Simulation summary

* hafnium(IV) oxide (HfO₂) (Pca2₁), Si_Hf-La_Hf, charge 0, spin 1/2, about C1 symmetry, nucleus: Hf with 7 O at 2.05 to 2.31 Å, 2.16 Å from the atom with the most spin: HSE06 (remark: a lower, rearranged state exists; the electron may be partly the host's own; the isotropic part lacks core polarization) isotropic component of the ¹⁷⁷Hf hyperfine tensor -4.18 MHz, ¹⁷⁷Hf anisotropic hyperfine parameter b (A∥ = a + 2b) 2.11 MHz